the reaction HI* + Cl* → HCl* + I* on Ru(0001) precovered with 7.9 Cl per nm² (A = 1.02 nm²) was studied in RPBE//rev-vdW-DF2 (remark: an adsorbed state may be short-lived; the barrier may be too high, as the path starts above the reactants' lowest state), where its activation barrier from the separately adsorbed reactants equals 1.73 eV.

the reaction MoO(OH)* + H* → MoO* + H2O* on Mo(110) was studied in optB88-vdW//rev-vdW-DF2 (remark: the same calculation in rev-vdW-DF2 missed its lab check; the saddle is only one stage's, and another may be higher; DFT didn't follow the whole path), where its activation barrier from the separately adsorbed reactants equals 1.90 eV.